First-principles data

crystal & symmetry & system & theory & remark & result \\
\hline
rhombohedral Au$_2$GeSb & #166 & - & r2SCAN+SOC & doubtful: it includes the strain energy of another functional's geometry & E$_f$ 0.07 eV per atom \\
AuPtHf$_2$ & - & (001) film, about 13 Å thick (on the ordered crystal's own axes) & v2-sregTM & - & D(E) averaged from about 0.2 eV below to about 0.2 eV above E$_F$ 0.676 states/eV per atom \\
HfTaS2Se2 & C2/m, no. 12 & - & HSE06+D3(BJ) & doubtful: it includes the strain energy of another functional's geometry & E$_f$ -1.32 eV per atom \\
Po & R-3m & (10-10) surface, 8.2 Å film & r²SCAN & - & ionisation energy 4.55 eV \\
cubic Zn$_3$Ni$_2$Ge & #227 & point defect $\mathrm{Pt_{Ni}}$, 1 in 8 & LDA & doubtful: it includes the strain energy of another functional's geometry & substitution energy 0.11 eV \\
trigonal CdPb$_2$Se$_3$(10-10) surface & #164 & 3.6 Å film & HSE12 & - & calculated E$_g$^dir 1.629 eV \\
CrB-type YSi & Cmcm & (001) surface, 17.1 Å film & PBEsol & - & E$_{vac}$ − E$_F$ 3.22 eV \\
tetragonal SnZn$_2$Pt$_9$ & #123 & point defect $\mathrm{V_{Pt}}^{×}$ (site 4 of 4), 24-atom cell, from the pure elements & HSE06 & doubtful: it includes the strain energy of another functional's geometry & defect formation energy 1.17 eV \\
monoclinic K$_2$H$_2$FeOF$_5$ & #15 & point defect $\mathrm{Ca_{K}}$, 1 in 8 & r2SCAN+rVV10 & - & substitution energy -2.61 eV \\
WReSSe3 & Pmn21 & - & rVV10 & - & softest optical mode frequency at q = 0 (negative if unstable) 18.91 1/cm \\
tetragonal Pd$_3$VTi$_4$(110) surface & #123 & 8.1 Å film & HSE12 & - & E$_{vac}$ − E$_F$ 4.13 eV \\
tetragonal Bi$_2$YbO$_4$I & #123 & point defect $\mathrm{Bi_{I}}^{×}$, 32-atom cell, from the pure elements & HSE06 & doubtful: it includes the strain energy of another functional's geometry & defect formation energy 2.51 eV \\
orthorhombic ZrIBr$_2$ & #63 & point defect $\mathrm{He_{i}}^{×}$, 32-atom cell & optPBE-vdW & doubtful: the cells may differ in a second way, such as a distortion that only some of them made, so their differences needn't come from the stated change & D(E) averaged from about 0.4 eV below to about 0.4 eV above E$_F$ 0.661 states/eV per atom \\
rhombohedral FeBiO$_3$ & - & point defect $\mathrm{Pt_{Bi}}$, 1 in 8 & optB86b-vdW & - & total spin moment per cell 0.998 μB; highest spin moment of any atom 3.635 μB \\
triclinic TiLi$_2$Cs$_2$O$_4$ & #2 & point defect $\mathrm{V_{O}}^{×}$ (site 2 of 4), 36-atom cell, from the pure elements & r²SCAN & - & defect formation energy 6.16 eV \\
orthorhombic VCdO$_3$(100) surface & #62 & 14.3 Å film & r2SCAN+D3(BJ) & - & EA 3.50 eV \\
rhombohedral Sn$_2$Pb$_3$S$_2$Se$_3$ & #160 & point defect $\mathrm{Te_{S}}$ (next to 6 Pb), 1 in 8 & PET-OMat-S (machine-learned potential) & - & substitution energy 0.50 eV \\
tetragonal In$_4$YLa$_3$ & #123 & point defect $\mathrm{Zn_{In}}$ (8-fold site), 1 in 16 & PBEsol & - & D(E) averaged from about 0.4 eV below to about 0.4 eV above E$_F$ 0.724 states/eV per atom \\
AlB6P5As2 & Cm & neutral Al-on-P antisite (site 2 of 5), 42-atom cell, from the pure elements & PET-OMat-S (machine-learned potential) & - & defect formation energy 2.27 eV \\
trigonal Re$_8$USc$_3$ & #156 & point defect $\mathrm{Re_{Sc}}^{×}$ (next to 12 Re, 1 Sc and 3 U), 36-atom cell & PBEsol & - & average nearest-neighbor outward relaxation at the defect site -0.035 angstrom; maximum atomic displacement in the host lattice 0.146 angstrom \\
rhombohedral Pd$_2$Te$_3$ & #167 & point defect $\mathrm{S_{Te}}$, 1 in 18 & PBEsol & - & substitution energy 0.33 eV \\
tetragonal AlBN$_2$ & #115 & point defect $\mathrm{V_{Al}}^{×}$, 32-atom cell & WC & doubtful & total spin moment per cell 0.499 μB; highest spin moment of any atom 0.152 μB \\
BaPt2Cd4 & P42/mnm & Hg substituting for Cd, 1 in 16 & HSE06 & - & D(E) averaged from about 0.4 eV below to about 0.4 eV above E$_F$ 0.314 states/eV per atom \\
hexagonal MgCa$_5$ & #187 & point defect $\mathrm{V_{Ca}}^{×}$ (site 2 of 3), 24-atom cell & r²SCAN & - & average nearest-neighbor outward relaxation at the defect site -0.123 angstrom; maximum atomic displacement in the host lattice 1.084 angstrom \\
Pd8AgZn2 & C2/m & - & SOGGA & - & D(E) averaged from about 0.4 eV below to about 0.4 eV above E$_F$ 0.854 states/eV per atom \\
monoclinic Ni$_6$CoFe$_3$(010) surface & #11 & 4.0 Å film & HSE06 & - & magnetic moment 1.67 μB per atom \\
orthorhombic Ni$_3$IrSi$_2$ & #26 & point defect $\mathrm{V_{Ir}}^{×}$, 24-atom cell & r²SCAN & - & D(E) averaged from about 0.4 eV below to about 0.4 eV above E$_F$ 0.301 states/eV per atom \\
tetragonal GaTa$_4$B & #124 & - & PET-MAD-S 1.6 (machine-learned potential) & - & E$_f$ -0.47 eV per atom \\
tetragonal ordered Sr$_{0.5}$Ca$_{0.5}$TiO$_3$ & #121 & - & RPA@r2SCAN & doubtful: the cell and its end members may not have kept one structure & mixing energy relative to CaTiO$_3$ and SrTiO$_3$ in the I4/mcm structure 7.657 meV per atom \\
cubic AlCuCoIr(110) surface & #216 & 6.2 Å film & HSE06 & doubtful: it includes the strain energy of another functional's geometry & surface energy per unit area 1.78 J/m^2 \\
In4AlPSb4 & Imm2 & (100) surface, 4.4 Å film & HSE06 & - & EA 3.57 eV \\
rhombohedral ordered InP$_{0.8}$As$_{0.2}$(11-20) surface & #166 & 5.8 Å film & HSE06 & - & E$_{vac}$ − E$_F$ 4.80 eV \\